Calculated properties

- Ta2O5-BaO-La2O3-GeO2 glass (29 mol% BaO, 18.3 mol% GeO2 and 13 mol% La2O3, balance Ta2O5): r²SCAN+rVV10 (remark: a learned potential made the glass) harmonic heat capacity (500 K) 0.360 J/(g K), harmonic heat capacity (600 K) 0.372 J/(g K)
- In0.9Zn0.1O1.45 glass: r²SCAN+rVV10 (remark: a learned potential made the glass) harmonic heat capacity (500 K) 0.420 J/(g K), harmonic heat capacity (600 K) 0.431 J/(g K)
- Zn0.38Sn0.37In0.25O1.495 glass: r²SCAN+rVV10 (remark: a learned potential made the glass) harmonic heat capacity (100 K) 0.180 J/(g K), harmonic heat capacity (150 K) 0.261 J/(g K), harmonic heat capacity (200 K) 0.323 J/(g K), harmonic heat capacity (250 K) 0.368 J/(g K), harmonic heat capacity (300 K) 0.401 J/(g K), harmonic heat capacity (400 K) 0.442 J/(g K)
- SiO2-Al2O3 glass (31.6 mol% Al2O3, balance SiO2): r²SCAN+rVV10 (remark: a learned potential made the glass) harmonic heat capacity (500 K) 0.991 J/(g K), harmonic heat capacity (600 K) 1.05 J/(g K)
- amorphous Co34P25Fe23Ta18: r2SCAN meta-GGA (remark: a learned potential made the glass) harmonic heat capacity (100 K) 0.174 J/(g K), harmonic heat capacity (150 K) 0.237 J/(g K), harmonic heat capacity (200 K) 0.273 J/(g K), harmonic heat capacity (250 K) 0.293 J/(g K), harmonic heat capacity (300 K) 0.306 J/(g K), harmonic heat capacity (400 K) 0.320 J/(g K)
- Si0.59Mg0.28Zr0.08Y0.05O1.34N0.24 glass: r²SCAN+rVV10 (remark: a learned potential made the glass) harmonic heat capacity (100 K) 0.235 J/(g K), harmonic heat capacity (150 K) 0.383 J/(g K), harmonic heat capacity (200 K) 0.506 J/(g K), harmonic heat capacity (250 K) 0.605 J/(g K), harmonic heat capacity (300 K) 0.686 J/(g K), harmonic heat capacity (400 K) 0.802 J/(g K)
- Fe63Co19B18 glass: r2SCAN meta-GGA (remark: a learned potential made the glass) harmonic heat capacity (500 K) 0.490 J/(g K), harmonic heat capacity (600 K) 0.498 J/(g K)
- B0.78H0.12Si0.1 glass (mass density 2.146 g cm⁻³): r²SCAN+rVV10 (remark: a learned potential made the glass) harmonic heat capacity (100 K) 0.205 J/(g K), harmonic heat capacity (150 K) 0.427 J/(g K), harmonic heat capacity (200 K) 0.667 J/(g K), harmonic heat capacity (250 K) 0.894 J/(g K), harmonic heat capacity (300 K) 1.09 J/(g K), harmonic heat capacity (400 K) 1.39 J/(g K)
- Co63Cr20Zr17 glass: r2SCAN meta-GGA (remark: a learned potential made the glass) harmonic heat capacity (500 K) 0.386 J/(g K), harmonic heat capacity (600 K) 0.389 J/(g K)
- ZnO-Ga2O3-GeO2 glass (18.6 mol% GeO2 and 9.3 mol% Ga2O3, balance ZnO): r²SCAN+rVV10 (remark: a learned potential made the glass) harmonic heat capacity (100 K) 0.230 J/(g K), harmonic heat capacity (150 K) 0.327 J/(g K), harmonic heat capacity (200 K) 0.401 J/(g K), harmonic heat capacity (250 K) 0.456 J/(g K), harmonic heat capacity (300 K) 0.496 J/(g K), harmonic heat capacity (400 K) 0.548 J/(g K)
- Ge40Te37S23 glass: r²SCAN+rVV10 (remark: a learned potential made the glass) harmonic heat capacity (500 K) 0.292 J/(g K), harmonic heat capacity (600 K) 0.294 J/(g K)
- Si0.929H0.071 glass (mass density 2.4 g cm⁻³): r²SCAN+rVV10 (remark: a learned potential made the glass) harmonic heat capacity (500 K) 0.853 J/(g K), harmonic heat capacity (600 K) 0.878 J/(g K)
- Zr56P25Ir14Si5 glass: r2SCAN meta-GGA (remark: a learned potential made the glass) harmonic heat capacity (100 K) 0.168 J/(g K), harmonic heat capacity (150 K) 0.216 J/(g K), harmonic heat capacity (200 K) 0.241 J/(g K), harmonic heat capacity (250 K) 0.256 J/(g K), harmonic heat capacity (300 K) 0.264 J/(g K), harmonic heat capacity (400 K) 0.273 J/(g K)
- Ti0.92Hf0.08O2 glass: r²SCAN+rVV10 (remark: a learned potential made the glass) harmonic heat capacity (100 K) 0.215 J/(g K), harmonic heat capacity (150 K) 0.351 J/(g K), harmonic heat capacity (200 K) 0.460 J/(g K), harmonic heat capacity (250 K) 0.542 J/(g K), harmonic heat capacity (300 K) 0.603 J/(g K), harmonic heat capacity (400 K) 0.682 J/(g K)
- Co75B20Ti5 glass: r2SCAN meta-GGA (remark: a learned potential made the glass) harmonic heat capacity (100 K) 0.230 J/(g K), harmonic heat capacity (150 K) 0.325 J/(g K), harmonic heat capacity (200 K) 0.382 J/(g K), harmonic heat capacity (250 K) 0.418 J/(g K), harmonic heat capacity (300 K) 0.442 J/(g K), harmonic heat capacity (400 K) 0.469 J/(g K)
- C0.93H0.07 glass (mass density 2.408 g cm⁻³): r²SCAN+rVV10 (remark: a learned potential made the glass) harmonic heat capacity (100 K) 0.115 J/(g K), harmonic heat capacity (150 K) 0.257 J/(g K), harmonic heat capacity (200 K) 0.423 J/(g K), harmonic heat capacity (250 K) 0.595 J/(g K), harmonic heat capacity (300 K) 0.762 J/(g K), harmonic heat capacity (400 K) 1.06 J/(g K)
- amorphous Ge36As16Te31Se17: r²SCAN+rVV10 (remark: a learned potential made the glass) harmonic heat capacity (100 K) 0.200 J/(g K), harmonic heat capacity (150 K) 0.233 J/(g K), harmonic heat capacity (200 K) 0.249 J/(g K), harmonic heat capacity (250 K) 0.257 J/(g K), harmonic heat capacity (300 K) 0.262 J/(g K), harmonic heat capacity (400 K) 0.267 J/(g K)
- Al0.8Si0.12B0.08ON0.37 glass: r²SCAN+rVV10 (remark: a learned potential made the glass) harmonic heat capacity (500 K) 1.02 J/(g K), harmonic heat capacity (600 K) 1.08 J/(g K)
- Se43Ge38In19 glass: r²SCAN+rVV10 (remark: a learned potential made the glass) harmonic heat capacity (500 K) 0.294 J/(g K), harmonic heat capacity (600 K) 0.296 J/(g K)
- Se48Te29Ge23 glass: r²SCAN+rVV10 (remark: a learned potential made the glass) harmonic heat capacity (500 K) 0.267 J/(g K), harmonic heat capacity (600 K) 0.269 J/(g K)
- SiO2-B2O3-CaO-Al2O3 glass (23.8 mol% CaO, 14.4 mol% B2O3 and 10.6 mol% Al2O3, balance SiO2): r²SCAN+rVV10 (remark: a learned potential made the glass) harmonic heat capacity (100 K) 0.294 J/(g K), harmonic heat capacity (150 K) 0.448 J/(g K), harmonic heat capacity (200 K) 0.575 J/(g K), harmonic heat capacity (250 K) 0.681 J/(g K), harmonic heat capacity (300 K) 0.769 J/(g K), harmonic heat capacity (400 K) 0.901 J/(g K)
- amorphous Si75Ca25 oxynitride with 18% N: r²SCAN+rVV10 (remark: a learned potential made the glass) harmonic heat capacity (500 K) 0.930 J/(g K), harmonic heat capacity (600 K) 0.986 J/(g K)
- Te71Ge13Sb9Se7 glass: r²SCAN+rVV10 (remark: a learned potential made the glass) harmonic heat capacity (100 K) 0.174 J/(g K), harmonic heat capacity (150 K) 0.194 J/(g K), harmonic heat capacity (200 K) 0.202 J/(g K), harmonic heat capacity (250 K) 0.206 J/(g K), harmonic heat capacity (300 K) 0.208 J/(g K), harmonic heat capacity (400 K) 0.211 J/(g K)
- Si0.66B0.34O0.93N0.6 glass: r²SCAN+rVV10 (remark: a learned potential made the glass; the cells have voids) harmonic heat capacity (100 K) 0.231 J/(g K), harmonic heat capacity (150 K) 0.386 J/(g K), harmonic heat capacity (200 K) 0.526 J/(g K), harmonic heat capacity (250 K) 0.649 J/(g K), harmonic heat capacity (300 K) 0.755 J/(g K), harmonic heat capacity (400 K) 0.921 J/(g K)
- La2O3-TiO2 glass (46 mol% La2O3, balance TiO2): r²SCAN+rVV10 (remark: a learned potential made the glass) harmonic heat capacity (500 K) 0.462 J/(g K), harmonic heat capacity (600 K) 0.474 J/(g K)
- C0.44Si0.36H0.2 glass (mass density 2.317 g cm⁻³): r²SCAN+rVV10 (remark: a learned potential made the glass) harmonic heat capacity (500 K) 1.15 J/(g K), harmonic heat capacity (600 K) 1.24 J/(g K)
- C0.95H0.05 glass (mass density 3.389 g cm⁻³): r²SCAN+rVV10 (remark: a learned potential made the glass; the glass is under strong stress) harmonic heat capacity (500 K) 1.17 J/(g K), harmonic heat capacity (600 K) 1.38 J/(g K)
- Si0.55C0.45 glass (mass density 2.680 g cm⁻³): r²SCAN+rVV10 (remark: a learned potential made the glass) harmonic heat capacity (100 K) 0.180 J/(g K), harmonic heat capacity (150 K) 0.357 J/(g K), harmonic heat capacity (200 K) 0.518 J/(g K), harmonic heat capacity (250 K) 0.651 J/(g K), harmonic heat capacity (300 K) 0.757 J/(g K), harmonic heat capacity (400 K) 0.903 J/(g K)
- In2O3-Ga2O3-WO3 glass (31.9 mol% WO3 and 26.1 mol% Ga2O3, balance In2O3): r²SCAN+rVV10 (remark: a learned potential made the glass) harmonic heat capacity (100 K) 0.169 J/(g K), harmonic heat capacity (150 K) 0.242 J/(g K), harmonic heat capacity (200 K) 0.297 J/(g K), harmonic heat capacity (250 K) 0.339 J/(g K), harmonic heat capacity (300 K) 0.369 J/(g K), harmonic heat capacity (400 K) 0.410 J/(g K)
- amorphous AlSiOxNy (Al:Si = 89:11, O:N = 58:42): r²SCAN+rVV10 (remark: a learned potential made the glass) harmonic heat capacity (100 K) 0.204 J/(g K), harmonic heat capacity (150 K) 0.374 J/(g K), harmonic heat capacity (200 K) 0.529 J/(g K), harmonic heat capacity (250 K) 0.660 J/(g K), harmonic heat capacity (300 K) 0.765 J/(g K), harmonic heat capacity (400 K) 0.912 J/(g K)
- HfO2-ZrO2-Ta2O5-Al2O3 glass (32 mol% ZrO2, 7.4 mol% Ta2O5 and 6.9 mol% Al2O3, balance HfO2): r²SCAN+rVV10 (remark: a learned potential made the glass) harmonic heat capacity (500 K) 0.394 J/(g K), harmonic heat capacity (600 K) 0.408 J/(g K)
- C0.61Si0.33H0.06 glass (mass density 2.788 g cm⁻³): r²SCAN+rVV10 (remark: a learned potential made the glass) harmonic heat capacity (500 K) 1.09 J/(g K), harmonic heat capacity (600 K) 1.18 J/(g K)